First-principles data

Task: estimate the PBEsol result for v_P (q = 0) (4-fold site) in BaCu2P2 (P4/nmm, #129) (30-atom cell) (remark: doubtful: the average over energy may be far from the value at the Fermi level itself, and can even change the other way).
Answer: electronic DOS in a window of about ±0.4 eV centered on the Fermi energy 0.347 states/eV per atom

Q: What does r2SCAN give for ScCo4Sb2 (P42/mnm, #136)?
A: The electronic DOS in a window of about ±0.4 eV centered on the Fermi energy is 0.648 states/eV per atom, the spin polarisation in the vicinity of the Fermi level is -53.03 % and the highest spin moment of any atom is 1.646 μB.

Task: estimate the HISS result for Mg2Sc2Cu (I4/mmm, #139) (remark: doubtful: the average over energy may be far from the value at the Fermi level itself, and can even change the other way).
Answer: electronic DOS in a window of about ±0.4 eV centered on the Fermi energy 0.447 states/eV per atom

Q: What does HISS give for Ni_Fe in FeAlGe (P42/mmc, #131) (1 in 8)?
A: The electronic DOS in a window of about ±0.4 eV centered on the Fermi energy is 0.345 states/eV per atom.

Q: What does PBEsol give for Pd3AuCu4Sn4 (I4mm) (remark: doubtful)?
A: The electronic DOS in a window of about ±0.4 eV centered on the Fermi energy is 0.412 states/eV per atom.

Task: estimate the HSE06 result for a neutral Pd-on-Zr antisite in Sc2ZrPd (P4/mmm) (32-atom cell).
Answer: electronic DOS in a window of about ±0.4 eV centered on the Fermi energy 0.784 states/eV per atom

Q: What does LDA give for RhCu2Al3 (P-3m1, #164)?
A: The electronic DOS in a window of about ±0.4 eV centered on the Fermi energy is 0.251 states/eV per atom.

Task: estimate the LDA result for v_Mn (q = 0) in YMn2B2 (I4/mmm, #139) (25-atom cell).
Answer: electronic DOS in a window of about ±0.4 eV centered on the Fermi energy 0.666 states/eV per atom, spin polarisation in the vicinity of the Fermi level 2.16 %, total magnetic moment per cell 13.63 μB and highest spin moment of any atom 2.026 μB

Q: What does r2SCAN give for TiCu3Te3Se (R3m, #160)?
A: The electronic DOS in a window of about ±0.4 eV centered on the Fermi energy is 0.631 states/eV per atom.

Q: What does HISS give for v_Hf (q = 0) in Hf2MnIr (Fm-3m, #225) (32-atom cell)?
A: The electronic DOS in a window of about ±0.4 eV centered on the Fermi energy is 0.299 states/eV per atom.

Q: What does vdW-DF-cx give for La3AuAl3Si2 (P-62m)?
A: The electronic DOS in a window of about ±0.4 eV centered on the Fermi energy is 0.479 states/eV per atom.

Task: estimate the HSE06 result for Ge_Al in Sc6Al2CN (I4/mmm, #139) (1 in 6).
Answer: electronic DOS in a window of about ±0.4 eV centered on the Fermi energy 0.311 states/eV per atom

Q: What does HSE06 give for Ba2Pt3ZnSi4 (P-4m2, #115)?
A: The electronic DOS in a window of about ±0.4 eV centered on the Fermi energy is 0.375 states/eV per atom.

Task: estimate the LDA result for v_Al (q = 0) in ordered Ga0.5Al0.5As (Cm, #8) (40-atom cell).
Answer: electronic DOS in a window of about ±0.4 eV centered on the Fermi energy 0.433 states/eV per atom

Task: estimate the r²SCAN+SOC result for Zr2InGa2 (P4/mbm, #127).
Answer: electronic DOS in a window of about ±0.4 eV centered on the Fermi energy 0.441 states/eV per atom

Q: What does N12 give for Au_Pd (next to 4 Nb and 8 Pd) in ScNbPd6 (P4/mmm, #123) (1 in 24)?
A: The electronic DOS in a window of about ±0.4 eV centered on the Fermi energy is 0.625 states/eV per atom.

Task: estimate the SOGGA result for TaWMo2N4 (C2, #5).
Answer: electronic DOS in a window of about ±0.4 eV centered on the Fermi energy 0.512 states/eV per atom

Q: What does LDA give for a neutral Ga-on-Pd antisite in PdGa4Al (I4/mcm) (24-atom cell) (remark: doubtful)?
A: The electronic DOS in a window of about ±0.4 eV centered on the Fermi energy is 0.296 states/eV per atom.

Task: estimate the LAK result for TaWN (P31m, #157).
Answer: electronic DOS in a window of about ±0.4 eV centered on the Fermi energy 0.413 states/eV per atom

Q: What does r2SCAN give for Pd7AgSe2 (I4/mmm, #139)?
A: The electronic DOS in a window of about ±0.4 eV centered on the Fermi energy is 0.610 states/eV per atom.

Task: estimate the r2SCAN result for Al_i (q = 0) in AgGaAl5 (P4/mmm, #123) (28-atom cell).
Answer: electronic DOS in a window of about ±0.4 eV centered on the Fermi energy 0.339 states/eV per atom

Task: estimate the HSEsol result for Nb_Sc in Sc2MoAl3 (R-3m, #166) (1 in 16).
Answer: electronic DOS in a window of about ±0.4 eV centered on the Fermi energy 0.513 states/eV per atom

Q: What does rVV10 give for a neutral Se vacancy (site 3 of 5) in Nb2W2S3Se5 (Pm) (24-atom cell)?
A: The electronic DOS in a window of about ±0.4 eV centered on the Fermi energy is 0.500 states/eV per atom.

Task: estimate the HSE06 result for MgAu2Sn (P4/mmm, #123).
Answer: electronic DOS in a window of about ±0.4 eV centered on the Fermi energy 0.286 states/eV per atom

Task: estimate the rMS-RPBEl result for Sb_Pt (q = 0) (site 1 of 3) in Ba2Pt4Ga3Sb (C222, #21) (30-atom cell).
Answer: electronic DOS in a window of about ±0.4 eV centered on the Fermi energy 0.409 states/eV per atom

Task: estimate the rev-vdW-DF2 result for Tl_Al in Ni4AlGe (Pmc21, #26) (1 in 4).
Answer: electronic DOS in a window of about ±0.4 eV centered on the Fermi energy 0.546 states/eV per atom

Task: estimate the r2SCAN result for S_Cu (q = 0) in Cu2Cr3SbS8 (R-3m, #166) (28-atom cell).
Answer: electronic DOS in a window of about ±0.4 eV centered on the Fermi energy 0.255 states/eV per atom, spin polarisation in the vicinity of the Fermi level 19.20 %, total magnetic moment per cell 15.98 μB and highest spin moment of any atom 2.789 μB

Q: What does r²SCAN+SOC give for a neutral Mg vacancy in BaMgAuAg (R3m) (32-atom cell)?
A: The electronic DOS in a window of about ±0.4 eV centered on the Fermi energy is 0.463 states/eV per atom.

Task: estimate the PBEsol result for a neutral P vacancy (9-fold site) in ScNi6P4 (P-6m2) (33-atom cell).
Answer: electronic DOS in a window of about ±0.4 eV centered on the Fermi energy 0.553 states/eV per atom

Q: What does PBEsol give for Al substituting for Ga in PtNi5Ga2 (I4/mmm) (1 in 8)?
A: The electronic DOS in a window of about ±0.4 eV centered on the Fermi energy is 0.963 states/eV per atom, the spin polarisation in the vicinity of the Fermi level is -26.32 %, the total magnetic moment per cell is 5.873 μB and the highest spin moment of any atom is 0.330 μB.

Task: estimate the PBEsol result for Ga_Al in Rh3CuAl2 (P4/mmm, #123) (1 in 8).
Answer: electronic DOS in a window of about ±0.4 eV centered on the Fermi energy 0.606 states/eV per atom

Task: estimate the HSE06 result for v_Pt (q = 0) (8-fold site) in Mg5Pt3 (P-1, #2) (32-atom cell).
Answer: electronic DOS in a window of about ±0.4 eV centered on the Fermi energy 0.294 states/eV per atom